Formula  Case  Theory  Remark  Activation barrier (from the adsorbed state) [eV]  Transition-state energy (relative to the separated reactants) [eV]  Overall barrier (largest rise from any state to a later one, desorption included) [eV]
α-cristobalite SiO2(101) with single silanols (one OH per surface Si) at 4.9 per nm²  reaction O-SbCl2* + H2O → O-SbCl(OH)* + HCl (co-reactant's ligand exchange; following O-H* + SbCl3 → O-SbCl2* + HCl; the grafted Sb is bonded to one O of the surface), 1.63 nm² surface cell  r2SCAN+rVV10  this method missed its lab check on barriers; a barrierless path may exist; the products lie above the transition state; the saddle covers only part of the step  0.72  -0.06  1.21